Relaxed structures from a DFT study of Ga on Al's site next to Si on Al's site in Al2O3 (C2/m)

They can include metastable forms and reference structures, such as a clean host or a free molecule. Learned potentials proposed many of the starting structures, and made any amorphous part.

A periodic cell (Al74GaO114Si, charge -1), relaxed in r2SCAN:
190
Lattice="1.3651 11.64 -5.4524 -10.4439 5.82 -5.4524 3.1743 7.275 10.9047" pbc="T T T"
Al -8.402 14.55 -9.286
Al -8.407 17.467 -9.29
O -8.026 11.63 -7.565
O -8.017 14.551 -7.575
O -8.014 17.466 -7.579
Al -5.21 12.979 -7.069
Al -5.199 15.957 -7.067
O -4.286 14.482 -6.78
Al -8.363 10.189 -6.406
Al -8.331 13.091 -6.433
Al -2.445 14.514 -6.448
Al -8.324 16.007 -6.445
O -0.598 11.635 -5.801
O -6.508 13.091 -5.809
O -6.494 16 -5.819
O -6.492 18.915 -5.826
O -6.638 10.249 -5.658
O -8.512 8.688 -5.058
O -2.539 10.176 -5.065
O -8.55 11.689 -5.059
O -2.601 13.077 -5.081
O -8.492 14.561 -5.079
O -2.591 15.991 -5.093
Al -6.636 5.819 -4.469
Al -0.763 13.081 -4.46
Al -6.658 14.542 -4.461
Al -6.647 17.454 -4.462
Al -6.654 20.369 -4.452
Al -6.683 8.764 -4.422
Al -0.735 10.191 -4.432
Al -6.69 11.639 -4.423
O -4.83 8.733 -4.128
O 1.106 10.188 -4.114
O -4.831 11.64 -4.108
O 1.077 13.09 -4.112
O -4.822 14.546 -4.126
O -4.808 17.453 -4.145
Al -3.86 7.28 -3.885
Al -3.879 10.184 -3.873
Al -3.89 13.089 -3.835
Al -3.879 15.997 -3.846
O -6.964 4.364 -3.322
O -6.964 7.27 -3.325
O -1.029 8.724 -3.306
O -1.06 11.642 -3.303
O -6.984 13.104 -3.305
O -1.074 14.546 -3.317
O -6.972 16.004 -3.321
O -6.939 18.901 -3.333
O -6.949 21.83 -3.32
O -7.019 10.19 -3.249
O -3.483 7.266 -2.155
O -3.479 10.183 -2.15
O -3.47 18.922 -2.165
O -3.487 4.338 -2.13
O -3.475 13.096 -2.129
O -3.482 15.993 -2.143
Al -0.654 5.818 -1.587
Al -6.563 7.255 -1.621
Al -0.654 8.736 -1.601
Al -6.562 10.178 -1.574
Al -0.654 11.648 -1.604
Al -6.573 13.091 -1.604
Al -0.666 14.56 -1.609
Al -6.566 16.002 -1.614
Al -0.651 17.48 -1.637
Al -6.576 18.909 -1.615
Al -6.529 21.823 -1.621
O 0.253 4.358 -1.276
O -5.635 5.79 -1.332
O 0.271 7.28 -1.307
O -5.628 8.715 -1.318
O 0.279 10.192 -1.311
O -5.628 11.641 -1.309
O 0.275 13.106 -1.314
O -5.635 14.544 -1.325
O 0.27 16.017 -1.318
O -5.623 17.454 -1.343
O -5.625 20.36 -1.342
Al -3.793 5.809 -1.016
Al -3.786 8.724 -1.023
Al -3.786 11.637 -1.004
Al 2.117 13.101 -0.989
Al -3.794 14.549 -0.991
Al -3.782 17.467 -1.025
Al -3.793 20.368 -1.015
O -1.97 2.896 -0.366
O -1.969 5.818 -0.37
O -1.962 8.733 -0.372
O -7.868 10.191 -0.352
O -1.953 11.64 -0.367
O -7.871 13.097 -0.365
O -1.954 14.552 -0.357
O -1.96 17.46 -0.443
O -3.95 7.274 0.349
O -3.96 18.947 0.304
O -3.947 10.189 0.355
O 1.962 11.642 0.37
O -3.941 13.095 0.37
O 1.96 14.554 0.373
O -3.955 15.975 0.352
O -3.948 21.833 0.359
Al -2.105 18.955 0.938
Al -2.13 4.356 0.989
Al -2.131 7.282 0.99
Al -2.119 10.191 0.996
Al -8.026 11.644 1.002
Al -2.098 13.084 0.999
Al -2.124 16.024 0.974
O -0.294 4.363 1.342
O -0.3 7.294 1.336
O -6.175 8.737 1.309
O -0.275 10.193 1.324
O -6.179 11.642 1.318
O -0.257 13.099 1.325
O -6.178 14.546 1.314
O -6.151 17.459 1.315
O -0.266 18.914 1.304
O -6.144 20.357 1.341
O -0.278 15.997 1.359
Al 0.642 2.906 1.629
Al 0.624 5.832 1.631
Al -5.247 7.276 1.59
Al 0.659 8.737 1.616
Al -5.237 10.19 1.605
Al 0.67 11.645 1.62
Al -5.24 13.095 1.611
Al 0.685 14.547 1.645
Al -5.238 16 1.618
Al 0.655 17.459 1.631
Al -5.194 18.901 1.614
O -2.507 17.538 1.936
O -2.432 5.822 2.115
O -2.441 8.743 2.126
O -2.431 11.642 2.125
O -2.436 20.373 2.118
O -2.385 14.51 2.153
O 1.052 2.916 3.332
O 1.037 5.835 3.334
O 1.048 8.751 3.327
O -4.848 10.19 3.313
O 1.033 11.667 3.335
O -4.849 13.095 3.317
O 1.279 14.492 3.297
O -4.946 16.008 3.342
O 1.15 17.442 3.314
O 1.042 20.331 3.33
Al -2.022 8.781 3.829
Al -2.036 11.745 3.834
Si -2.065 14.861 3.818
Ga -2.26 17.146 3.76
O -1.098 7.309 4.117
O -1.107 10.254 4.124
O -6.99 11.649 4.127
O -1.175 13.265 4.079
O -7.016 14.533 4.144
O -1.135 18.772 4.106
O -0.72 15.691 4.274
Al 0.953 15.969 4.442
Al 0.745 4.372 4.468
Al 0.738 7.291 4.466
Al 0.735 10.212 4.465
Al -5.152 11.646 4.458
Al 0.734 13.14 4.468
Al -5.164 14.545 4.462
Al 0.692 18.851 4.457
O -3.317 8.748 5.069
O 2.582 10.185 5.084
O -3.323 11.643 5.087
O 2.618 13.057 5.112
O -3.294 14.493 5.074
O 2.663 16 5.117
O 0.583 5.822 5.828
O 0.588 8.741 5.822
O 0.586 11.643 5.816
O -5.311 13.095 5.819
O 0.701 14.467 5.894
Al 2.426 8.734 6.449
Al -3.48 10.191 6.448
Al 2.446 11.641 6.444
Al 2.468 14.512 6.498
O -1.637 10.179 6.776
O -1.625 13.089 6.767
Al -0.704 8.723 7.073
Al -0.699 11.634 7.065
O 2.11 7.28 7.583
O 2.119 10.185 7.586
O 2.155 13.06 7.617
Al 2.486 7.268 9.299
Al 2.511 10.176 9.298
